Simulation summary

anatase TiO2 with 2 Bi for Ti and 1 O vacancy in 16 formula units, lowest arrangement found, stress-free, space group P-1, the ideal anatase cell's axes a ≤ b, single domain at 0 K and fixed strain / DFT (PBEsol) (remark: the same calculation in r2SCAN+rVV10 missed its lab check; the anatase cell is partly reconstructed) / lowest principal static permittivity: 30.3 / middle principal static permittivity: 38.1 / highest principal static permittivity: 52.7
bare TiN(100), reaction Mo(NMe2)4 → Mo(NMe2)3* + NMe2* (Mo(NMe2)4 = tetrakis(dimethylamido)molybdenum), 1.16 nm² cell / rev-vdW-DF2//r2SCAN+rVV10 (remark: not checked against measurements) / reaction energy (from the separated reactants to the adsorbed products): -2.64 eV
SiGe (F-43m) at 6.25% Tl occupancy of the Si site (1.5×10²¹ Tl atoms per cm³), long-range-ordered alloy, regularly spaced neutral dopants, constrained to the pristine r2SCAN cell, no SO coupling / LAK on r2SCAN geometries (remark: not checked against measurements) / shift of the valence band edge on doping (aligned at the host's cores): 0.375 eV / spectral weight kept by the valence band edge: 78 % / share of the valence band edge on Tl: 9.9 % / shift of the conduction band edge on doping (aligned at the host's cores): 0.104 eV / spectral weight kept by the conduction band edge: 95 % / share of the conduction band edge on Tl: 2.8 %
hydrogenated amorphous silicon carbonitride (a-SiCN:H, 39 at.% H, Si36N22C28H54 cell), one Ar atom, at the migration bottleneck of one glass model, centred 2.05 Å from the nearest atom before gas insertion, tightest contact 2.21 Å from guest Ar to host H / transition-state theory on r2SCAN+rVV10 (remark: not checked against measurements; the glass is a bond-switching model; uncertain by an order of magnitude or more; a real film may be far more permeable) / log10 of the permeability in mol/(m s Pa) (that cell's, dilute gas, 25 °C): -24.5 / log10 of the permeability in mol/(m s Pa) (that cell's, dilute gas, 200 °C): -20.6 / log10 of the permeability in mol/(m s Pa) (that cell's, dilute gas, 400 °C): -18.7
the gas-phase dissociative electron attachment e⁻ + Ru(C6H6)(chd) → Ru(chd)⁻ + C6H6, chd: 1,3-cyclohexadiene / B2GP-PLYP-D3(BJ)//ωB97X-D3(BJ) (remark: not checked against measurements) / thermochemical threshold energy at 0 K: 3.11 eV
GaF(NH2)⁻ + F dissociation channel of electron attachment to an isolated GaF2(NH2) molecule / r2SCAN-D4//ωB97X-D3(BJ) (remark: not checked against measurements) / thermochemical threshold energy at 0 K: 3.34 eV
monoclinic YAl3N4 (#8), Cu incorporated on the Al sublattice, alloy with ordered site occupancy, 2a crystallographic site with 4 adjacent nitrogen atoms, 1.96 Å away on average / r2SCAN with HSE06 band edges (remark: such peaks were too low in GaN; this method missed its lab check on levels) / emission peak if radiative (hole capture at charge -2): 1.56 eV
elementary step Ni(CO)2* + * → Ni(CO)* + CO* on Si-terminated NiSi2(111) / r2SCAN+rVV10//rev-vdW-DF2 (remark: this method puts whole depositions too far uphill) / reaction energy (each species adsorbed separately): 0.37 eV